formula	symmetry	system	functional	remark	average DOS within approximately ±0.2 eV of the Fermi level [states/eV per atom]
hexagonal RuRh3	P63/mmc	-	PBEsol	-	1.369
tetragonal Sc3RuPt2 (110) surface	P4/mmm	4.6 Å thin film	HSE06	doubtful	0.544